amorphous InGaZnO4, In atom (bonded to 6 O; 3.71 Å from the defect) at interstitial H (charge -1; as H on metal; nearest metals Zn at 1.7 Å, In at 1.8 Å, Zn at 2.8 Å, In at 2.8 Å and Ga at 2.9 Å) by HSE06 on r2SCAN geometries (remark: such values missed their lab check, which had only other elements; a learned potential made the glass; usually not the lowest form at this charge) → QCC C_Q for In-115 -337 MHz